Relaxed structures from a DFT study of V at the coincidence interface of Cu(111) with bcc Ta(110)

They can include metastable forms and reference structures, such as a clean host or a free molecule. Learned potentials proposed many of the starting structures, and made any amorphous part.

A periodic cell (Cu97Ta40V, net moment 2.1 μB), relaxed in r2SCAN with the first 24 atoms held:
138
Lattice="7.5846 4.379 0 -2.5282 8.7579 0 0.9129 1.7468 23.9855" pbc="T T T"
Ta 0.338 3.872 20.048
Ta 3.619 4.77 20.002
Ta 6.896 5.652 20.015
Ta 4.634 7.392 20.05
Ta -0.975 8.268 20.037
Ta 0.043 10.903 19.997
Ta 3.338 11.817 20.033
Ta 1.357 6.507 20.109
Ta 2.33 9.189 20.098
Ta 5.619 10.016 20.083
Cu 1.108 2.26 22.237
Cu 2.27 4.449 22.222
Cu 5.094 4.63 22.236
Cu 1.385 11.192 22.22
Cu 3.554 6.615 22.31
Cu 6.22 6.824 22.319
Cu 0.084 9.008 22.298
Cu 5.026 13.202 22.303
Cu 4.904 8.844 22.408
Cu 3.815 10.988 22.425
Cu 6.289 11.154 22.401
Cu 7.389 9.021 22.455
Cu 1.112 6.769 22.619
Cu 2.482 8.844 22.604
Cu 2.818 2.078 0.336
Cu 0.262 2.032 0.408
Cu 4.076 4.237 0.397
Cu 6.6 4.224 0.391
Cu -0.959 8.66 0.375
Cu 2.817 10.802 0.414
Cu 1.531 4.198 0.498
Cu 5.322 6.407 0.504
Cu 1.542 8.639 0.504
Cu 4.088 8.585 0.508
Cu 5.364 10.829 0.453
Cu -1.017 4.229 0.592
Cu 0.258 6.45 0.602
Cu 2.816 6.37 0.551
Cu 1.576 1.324 2.462
Cu 2.84 3.498 2.487
Cu 5.364 3.499 2.478
Cu 6.627 5.68 2.499
Cu 1.556 10.082 2.506
Cu 4.076 10.058 2.513
Cu 5.362 12.268 2.485
Cu 0.288 3.481 2.553
Cu -1.006 5.684 2.603
Cu 1.536 5.667 2.587
Cu 4.083 5.666 2.554
Cu 0.273 7.893 2.571
Cu 2.792 7.865 2.558
Cu 5.32 7.854 2.592
Cu 0.322 0.572 4.543
Cu 4.101 11.498 4.545
Cu 1.588 2.766 4.551
Cu 4.108 2.764 4.558
Cu 0.272 4.934 4.635
Cu 2.821 4.941 4.602
Cu 5.37 4.946 4.557
Cu -0.987 7.13 4.635
Cu 1.533 7.12 4.636
Cu 4.05 7.125 4.62
Cu 6.613 7.13 4.595
Cu 0.297 9.331 4.592
Cu 2.812 9.31 4.595
Cu 5.32 9.305 4.647
Cu 0.334 2.034 6.59
Cu 2.854 2.026 6.625
Cu 1.56 4.216 6.65
Cu 4.113 4.222 6.616
Cu 6.646 4.181 6.574
Cu 5.339 6.405 6.623
Cu 2.842 10.74 6.615
Cu 0.276 6.378 6.717
Cu 2.797 6.384 6.708
Cu -0.968 8.582 6.675
Cu 1.553 8.554 6.677
Cu 4.059 8.556 6.729
Cu 6.603 8.568 6.702
Cu 5.34 10.74 6.706
Cu 2.833 3.517 8.648
V 6.651 5.651 8.642
Cu 2.84 12.171 8.596
Cu 0.334 3.488 8.723
Cu 4.093 5.686 8.719
Cu 1.582 9.972 8.67
Cu -0.937 10.059 8.678
Cu 5.347 12.175 8.742
Cu -0.955 5.64 8.807
Cu 1.562 5.657 8.822
Cu 0.299 7.82 8.776
Cu 5.368 7.871 8.792
Cu 4.072 9.995 8.818
Cu 2.824 7.809 8.869
Cu 5.408 4.785 10.629
Cu 1.533 11.475 10.561
Cu 0.203 9.377 10.737
Cu 1.657 2.806 10.788
Cu 6.746 7.001 10.803
Cu 5.35 13.63 10.802
Cu 0.313 4.823 10.907
Cu 3.003 5.01 10.886
Cu -1.02 7.175 10.863
Cu 5.422 9.364 10.935
Cu 3.962 11.386 10.896
Cu 1.456 7.014 10.978
Cu 4.29 7.164 10.954
Cu 2.654 9.202 10.974
Ta 0.929 1.74 13.117
Ta 5.26 5.3 13.104
Ta 0.729 8.716 13.15
Ta 1.741 11.371 13.077
Ta 1.919 4.357 13.152
Ta -0.311 6.124 13.18
Ta 2.955 6.981 13.194
Ta 6.242 7.922 13.178
Ta 3.983 9.614 13.19
Ta 5.003 12.245 13.154
Ta 0.321 3.925 15.449
Ta 3.604 4.787 15.414
Ta 6.892 5.683 15.411
Ta -0.947 8.296 15.435
Ta 0.071 10.918 15.39
Ta 3.345 11.812 15.42
Ta 1.332 6.547 15.479
Ta 4.607 7.419 15.468
Ta 2.342 9.178 15.47
Ta 5.618 10.053 15.473
Ta 0.957 1.716 17.72
Ta 1.965 4.35 17.739
Ta 5.244 5.222 17.723
Ta 1.701 11.35 17.72
Ta 4.997 12.229 17.747
Ta -0.311 6.089 17.8
Ta 2.966 6.981 17.787
Ta 6.258 7.846 17.766
Ta 0.697 8.72 17.772
Ta 3.978 9.608 17.793

A slab (Cu97Ta40V, net moment 2.5 μB), relaxed in r2SCAN with the first 24 atoms held:
138
Lattice="7.5846 4.379 0 -2.5282 8.7579 0 0 0 34.55" pbc="T T F"
Ta 2.571 2.145 13.294
Ta 0.338 3.872 13.345
Ta 3.619 4.77 13.299
Ta 6.896 5.652 13.312
Ta 4.634 7.392 13.348
Ta -0.975 8.268 13.334
Ta 3.338 11.817 13.331
Ta 1.357 6.507 13.406
Ta 2.33 9.189 13.396
Ta 5.619 10.016 13.38
Cu 1.108 2.26 15.534
Cu 3.913 2.434 15.518
Cu 2.27 4.449 15.52
Cu 5.094 4.63 15.534
Cu 7.554 4.444 15.601
Cu 3.554 6.615 15.607
Cu 6.22 6.824 15.617
Cu 0.084 9.008 15.596
Cu -1.296 6.775 15.698
Cu 4.904 8.844 15.705
Cu 3.815 10.988 15.722
Cu -0.196 4.642 15.753
Cu 1.112 6.769 15.916
Cu 2.482 8.844 15.901
Ta 0.951 1.71 6.493
Ta 4.236 2.574 6.498
Ta 1.96 4.34 6.499
Ta 5.246 5.204 6.494
Ta -0.32 6.084 6.51
Ta 2.973 6.964 6.509
Ta 6.255 7.836 6.503
Ta 0.695 8.708 6.507
Ta 3.989 9.588 6.512
Ta 5.001 12.216 6.501
Ta 2.592 2.143 8.711
Ta 0.313 3.899 8.725
Ta 3.603 4.773 8.712
Ta 6.891 5.648 8.711
Ta 1.326 6.524 8.744
Ta 4.612 7.401 8.734
Ta -0.943 8.272 8.731
Ta 2.341 9.148 8.743
Ta 5.628 10.026 8.745
Ta 3.355 11.775 8.722
Ta 0.955 1.705 11.029
Ta 4.231 2.579 11.037
Ta 1.963 4.341 11.039
Ta 5.241 5.212 11.033
Ta -0.312 6.075 11.095
Ta 2.966 6.972 11.076
Ta 6.253 7.835 11.065
Ta 0.702 8.705 11.075
Ta 3.981 9.597 11.087
Ta 5.003 12.216 11.054
Cu 3.726 3.844 17.625
Cu -0.075 1.615 17.684
Cu 2.476 1.671 17.658
Cu 1.169 3.799 17.705
Cu 6.256 3.815 17.701
Cu 4.982 6 17.692
Cu -1.309 8.219 17.736
Cu 2.445 5.965 17.787
Cu 3.728 8.139 17.841
Cu 6.232 8.174 17.793
Cu 2.458 10.405 17.785
Cu 5.001 10.359 17.797
Cu -0.107 5.995 17.876
Cu 1.172 8.216 17.882
Cu 1.205 0.914 19.78
Cu -0.061 3.08 19.809
Cu 2.471 3.104 19.764
Cu 4.988 3.106 19.789
Cu 1.194 5.261 19.846
Cu 3.736 5.274 19.799
Cu 6.263 5.282 19.783
Cu 1.18 9.684 19.84
Cu 3.709 9.65 19.847
Cu 4.983 11.852 19.807
Cu -1.353 5.258 19.879
Cu 2.447 7.449 19.874
Cu 4.989 7.445 19.85
Cu -0.092 7.468 19.879
Cu 1.203 2.369 21.865
Cu 3.723 2.377 21.874
Cu -0.068 4.547 21.9
Cu 2.467 4.553 21.881
Cu 4.997 4.554 21.863
Cu 7.519 4.559 21.867
Cu -1.351 6.737 21.913
Cu 1.185 6.733 21.92
Cu 3.721 6.733 21.903
Cu 6.258 6.74 21.888
Cu -0.079 8.939 21.896
Cu 2.441 8.932 21.898
Cu 4.972 8.921 21.914
Cu 3.717 11.121 21.884
Cu -0.068 1.635 23.949
Cu 2.455 1.634 23.947
Cu 1.204 3.821 23.949
Cu 3.728 3.819 23.942
Cu 6.255 3.814 23.942
Cu -0.074 6.007 23.969
Cu 2.463 6.008 23.97
Cu 4.991 5.997 23.952
Cu -1.342 8.2 23.958
Cu 1.182 8.198 23.963
Cu 3.706 8.197 23.962
Cu 6.255 8.198 23.961
Cu 2.45 10.39 23.951
Cu 4.978 10.377 23.971
Cu 1.198 0.893 26.015
Cu -0.039 3.083 26.023
Cu 2.465 3.078 26.007
Cu 4.984 3.105 26.006
Cu -1.325 5.301 26.035
Cu 1.189 5.278 26.019
Cu 3.7 5.26 26.025
Cu 6.274 5.259 26.018
Cu -0.08 7.483 26.021
Cu 2.422 7.468 26.031
Cu 1.19 9.669 26.015
Cu 3.703 9.685 26.028
Cu 4.987 11.838 26.018
V 4.983 7.467 26.107
Cu 1.21 2.358 28.063
Cu 3.727 2.364 28.058
Cu -0.081 4.547 28.064
Cu 2.442 4.543 28.06
Cu 4.985 4.559 28.05
Cu 7.529 4.55 28.065
Cu 1.174 6.733 28.069
Cu 3.697 6.73 28.143
Cu 6.267 6.73 28.139
Cu -1.339 6.756 28.076
Cu -0.064 8.932 28.068
Cu 2.46 8.931 28.06
Cu 4.979 8.951 28.143
Cu 3.718 11.142 28.065

A slab (Cu97Ta40V, net moment 3.1 μB), relaxed in r2SCAN with the first 24 atoms held:
138
Lattice="7.5846 4.379 0 -2.5282 8.7579 0 0 0 34.55" pbc="T T F"
Ta 2.571 2.145 13.294
Ta 0.338 3.872 13.345
Ta 3.619 4.77 13.299
Ta 6.896 5.652 13.312
Ta 4.634 7.392 13.348
Ta -0.975 8.268 13.334
Ta 3.338 11.817 13.331
Ta 1.357 6.507 13.406
Ta 2.33 9.189 13.396
Ta 5.619 10.016 13.38
Cu 1.108 2.26 15.534
Cu 3.913 2.434 15.518
Cu 2.27 4.449 15.52
Cu 5.094 4.63 15.534
Cu 7.554 4.444 15.601
Cu 3.554 6.615 15.607
Cu 6.22 6.824 15.617
Cu 0.084 9.008 15.596
Cu -1.296 6.775 15.698
Cu 4.904 8.844 15.705
Cu 3.815 10.988 15.722
Cu -0.196 4.642 15.753
Cu 1.112 6.769 15.916
Cu 2.482 8.844 15.901
Ta 0.951 1.711 6.494
Ta 4.236 2.576 6.498
Ta 1.959 4.341 6.498
Ta 5.245 5.207 6.495
Ta -0.319 6.086 6.51
Ta 2.972 6.966 6.508
Ta 6.254 7.838 6.503
Ta 0.694 8.709 6.507
Ta 3.988 9.589 6.51
Ta 5 12.217 6.501
Ta 2.593 2.144 8.711
Ta 0.313 3.9 8.725
Ta 3.602 4.774 8.712
Ta 6.89 5.649 8.712
Ta 1.326 6.525 8.744
Ta 4.612 7.402 8.734
Ta -0.944 8.272 8.731
Ta 2.342 9.149 8.742
Ta 5.627 10.026 8.744
Ta 3.355 11.776 8.721
Ta 0.955 1.706 11.03
Ta 4.232 2.579 11.037
Ta 1.962 4.342 11.04
Ta 5.24 5.213 11.033
Ta -0.312 6.076 11.094
Ta 2.966 6.974 11.077
Ta 6.252 7.835 11.064
Ta 0.701 8.704 11.075
Ta 3.982 9.598 11.086
Ta 5.002 12.217 11.054
Cu 3.727 3.844 17.624
Cu -0.076 1.616 17.683
Cu 2.478 1.67 17.659
Cu 1.169 3.799 17.703
Cu 6.256 3.814 17.702
Cu 4.982 6.001 17.691
Cu -1.31 8.218 17.736
Cu 2.443 5.965 17.79
Cu 3.729 8.14 17.84
Cu 6.231 8.173 17.793
Cu 2.458 10.406 17.786
Cu 5 10.359 17.797
Cu -0.106 5.995 17.875
Cu 1.171 8.217 17.881
Cu 1.207 0.914 19.777
Cu -0.06 3.08 19.809
Cu 2.473 3.103 19.761
Cu 4.988 3.107 19.792
Cu 3.735 5.272 19.797
Cu 6.263 5.282 19.781
Cu 3.71 9.649 19.848
Cu 1.184 9.68 19.843
Cu 4.983 11.851 19.807
Cu -1.353 5.256 19.878
Cu 1.19 5.26 19.851
Cu 2.447 7.45 19.872
Cu 4.989 7.445 19.852
Cu -0.093 7.467 19.877
Cu 1.206 2.368 21.861
Cu 3.724 2.378 21.871
Cu -0.074 4.543 21.907
Cu 2.464 4.551 21.879
Cu 4.997 4.558 21.865
Cu 7.522 4.559 21.863
Cu -1.351 6.738 21.91
Cu 1.183 6.734 21.915
Cu 3.721 6.733 21.903
Cu 6.259 6.74 21.888
Cu -0.076 8.938 21.897
Cu 2.448 8.93 21.907
Cu 4.973 8.922 21.916
Cu 3.718 11.124 21.882
Cu -0.064 1.631 23.944
Cu 2.459 1.637 23.944
Cu 3.726 3.823 23.938
Cu 6.254 3.818 23.94
Cu 2.453 10.39 23.949
Cu 1.194 3.817 23.952
Cu -0.077 6.005 23.966
Cu 2.457 6.005 23.961
Cu 4.99 6.006 23.951
Cu -1.338 8.199 23.957
Cu 1.19 8.196 23.966
Cu 3.714 8.193 23.969
Cu 6.246 8.194 23.967
Cu 4.978 10.386 23.967
Cu 1.191 0.904 26.011
Cu -0.077 3.092 26.018
Cu 2.456 3.094 26.006
Cu 4.981 3.09 25.999
Cu -1.341 5.278 26.034
Cu 1.197 5.282 26.013
Cu 3.725 5.279 26.005
Cu 6.252 5.271 26.003
Cu -0.069 7.47 26.016
Cu 2.46 7.471 26.028
Cu 4.984 7.471 26.031
Cu 1.187 9.662 26.007
Cu 3.719 9.658 26.029
Cu 4.984 11.843 26.02
Cu 1.194 2.354 28.058
Cu 3.72 2.372 28.053
Cu -0.025 4.548 28.069
Cu 2.466 4.531 28.053
Cu 7.518 4.535 28.061
Cu 4.98 4.569 28.053
Cu 1.19 6.74 28.069
Cu 3.691 6.706 28.071
Cu 6.275 6.701 28.065
Cu -1.309 6.774 28.072
Cu 2.405 8.934 28.071
Cu -0.082 8.951 28.056
Cu 3.691 11.159 28.066
V 4.983 8.93 28.226

A slab (Cu98Ta40V, net moment 2.5 μB), relaxed in r2SCAN with the first 24 atoms held:
139
Lattice="7.5846 4.379 0 -2.5282 8.7579 0 0 0 34.55" pbc="T T F"
Ta 2.571 2.145 13.294
Ta 0.338 3.872 13.345
Ta 3.619 4.77 13.299
Ta 6.896 5.652 13.312
Ta 4.634 7.392 13.348
Ta -0.975 8.268 13.334
Ta 3.338 11.817 13.331
Ta 1.357 6.507 13.406
Ta 2.33 9.189 13.396
Ta 5.619 10.016 13.38
Cu 1.108 2.26 15.534
Cu 3.913 2.434 15.518
Cu 2.27 4.449 15.52
Cu 5.094 4.63 15.534
Cu 7.554 4.444 15.601
Cu 3.554 6.615 15.607
Cu 6.22 6.824 15.617
Cu 0.084 9.008 15.596
Cu -1.296 6.775 15.698
Cu 4.904 8.844 15.705
Cu 3.815 10.988 15.722
Cu -0.196 4.642 15.753
Cu 1.112 6.769 15.916
Cu 2.482 8.844 15.901
V 5.627 10.025 4.601
Ta 6.251 7.836 6.435
Ta 5.003 12.219 6.434
Ta 0.977 1.72 6.454
Ta 4.225 2.591 6.468
Ta 1.971 4.327 6.469
Ta 5.219 5.198 6.455
Ta -0.3 6.095 6.547
Ta 2.978 6.94 6.482
Ta 0.69 8.736 6.48
Ta 3.969 9.581 6.548
Ta 2.597 2.147 8.703
Ta 0.314 3.892 8.715
Ta 3.598 4.771 8.704
Ta 6.89 5.649 8.668
Ta 4.613 7.394 8.725
Ta -0.945 8.281 8.723
Ta 3.354 11.785 8.712
Ta 1.342 6.528 8.76
Ta 2.326 9.147 8.758
Ta 5.627 10.027 8.785
Ta 0.956 1.707 11.016
Ta 4.233 2.582 11.032
Ta 1.961 4.339 11.035
Ta 5.24 5.212 11.019
Ta -0.313 6.074 11.091
Ta 2.967 6.971 11.075
Ta 6.253 7.835 11.065
Ta 0.701 8.706 11.073
Ta 3.983 9.6 11.083
Ta 5 12.219 11.055
Cu 3.726 3.844 17.624
Cu -0.077 1.615 17.683
Cu 2.477 1.67 17.659
Cu 1.169 3.799 17.704
Cu 6.256 3.813 17.702
Cu 4.982 6.001 17.691
Cu -1.31 8.219 17.735
Cu 2.443 5.965 17.789
Cu 3.728 8.14 17.84
Cu 6.231 8.173 17.793
Cu 2.457 10.407 17.786
Cu 5 10.359 17.796
Cu -0.107 5.995 17.875
Cu 1.171 8.217 17.88
Cu 1.206 0.915 19.777
Cu -0.061 3.08 19.808
Cu 2.473 3.103 19.762
Cu 4.987 3.108 19.794
Cu 3.735 5.273 19.797
Cu 6.261 5.281 19.781
Cu 1.183 9.68 19.844
Cu 3.709 9.65 19.846
Cu 4.983 11.851 19.805
Cu -1.354 5.257 19.877
Cu 1.191 5.26 19.85
Cu 2.446 7.449 19.873
Cu 4.988 7.444 19.851
Cu -0.093 7.468 19.876
Cu 1.206 2.369 21.861
Cu 3.724 2.378 21.875
Cu -0.074 4.544 21.906
Cu 2.465 4.552 21.878
Cu 4.995 4.56 21.868
Cu 7.521 4.559 21.862
Cu -1.351 6.739 21.908
Cu 1.182 6.734 21.917
Cu 3.719 6.733 21.902
Cu 6.258 6.739 21.886
Cu -0.078 8.94 21.895
Cu 2.446 8.931 21.906
Cu 4.971 8.922 21.912
Cu 3.717 11.126 21.881
Cu -0.063 1.631 23.94
Cu 2.46 1.635 23.946
Cu 1.197 3.817 23.949
Cu 3.727 3.823 23.945
Cu 6.254 3.823 23.94
Cu -0.08 6.004 23.968
Cu 2.455 6.003 23.961
Cu 4.989 6.007 23.953
Cu -1.339 8.199 23.954
Cu 1.185 8.197 23.965
Cu 3.713 8.192 23.966
Cu 6.245 8.193 23.962
Cu 2.455 10.39 23.953
Cu 4.976 10.385 23.962
Cu 1.193 0.904 26.008
Cu -0.072 3.091 26.009
Cu 2.459 3.094 26.008
Cu 4.986 3.094 26.007
Cu -1.343 5.279 26.021
Cu 1.188 5.279 26.017
Cu 3.72 5.282 26.013
Cu 6.252 5.282 26.005
Cu -0.078 7.47 26.02
Cu 2.45 7.468 26.021
Cu 4.98 7.469 26.018
Cu 1.19 9.662 26.014
Cu 3.714 9.659 26.018
Cu 4.981 11.85 26.012
Cu 1.192 2.366 28.049
Cu 4.984 4.556 28.05
Cu 3.719 2.366 28.052
Cu -0.076 4.553 28.057
Cu 2.455 4.554 28.054
Cu 7.512 4.556 28.05
Cu -1.341 6.744 28.06
Cu 1.187 6.743 28.062
Cu 3.716 6.743 28.059
Cu 6.247 6.744 28.052
Cu -0.075 8.934 28.056
Cu 2.451 8.933 28.06
Cu 4.979 8.933 28.061
Cu 3.717 11.124 28.055
